Calculated properties

| compound | symmetry | case | theory | remark | net p spin on the atom (in its PAW sphere) [electrons] |
|---|---|---|---|---|---|
| baddeleyite-type HfO2 | - | nearest-neighbor Li_i–Ba_Hf pair, charge 0, spin 1/2, about C1 symmetry, nucleus: O with 1 Li at 1.96 Å, 2 Hf at 2.00 to 2.09 Å, 1 O at 2.06 Å and 1 Ba at 2.51 Å, 2.06 Å from the atom with the most spin | HSE06 | this charge is never the stable one | 0.312 |
| alpha-Al2O3 | R-3c | Ge on Al's site next to Zn on Al's site, charge -1, spin 1/2, about C3 symmetry, nucleus: O with 4 Al at 1.83 to 2.00 Å, 4.24 Å from the atom with the most spin, mean of 3 alike | HSE06 | this charge is never the stable one | 0.003 |
| ordered Hf0.5Zr0.5O2 | Pc | nearest-neighbor O_i–W_Hf pair, polar orthorhombic phase, Hf and Zr in alternate (001) planes, charge +1, spin 1/2, about C1 symmetry, nucleus: O with 1 W at 2.04 Å, 2 Zr at 2.15 to 2.34 Å and 1 Hf at 2.49 Å, 2.57 Å from the atom with the most spin | HSE06 | this charge is never the stable one | 0.012 |
| beta-Ga2O3 | C2/m | Fe on Ga's site next to interstitial H, charge 0, spin 2, on the Ga site with 6 O at a mean 2.00 Å, about C1 symmetry, nucleus: O with 2 Ga at 1.81 to 1.82 Å and 1 Fe at 1.99 Å, 1.99 Å from the atom with the most spin | HSE06 | - | 0.032 |
| cubic Y2O3 | Ia-3 | nearest-neighbor Ge_Y–Ge_Y pair, charge +1, spin 1/2, on the Y site with 6 O at a mean 2.28 Å and the Y site with 6 O at a mean 2.28 Å, about C1 symmetry, nucleus: O with 1 Ge at 1.89 Å and 3 Y at 2.37 to 2.47 Å, 1.89 Å from the atom with the most spin | HSE06 | this charge is never the stable one | 0.082 |